Calculated properties

Within DFT-LDA, IrWNb₂O₈ (Imm2) is found to have a calculated band gap of 0.00 eV. Within HSE06 hybrid DFT, HfAgBaNaS₄ (P4̄2c) is found to have a calculated smallest direct gap of 2.684 eV and a median energy of the optical transitions of 6.905 eV.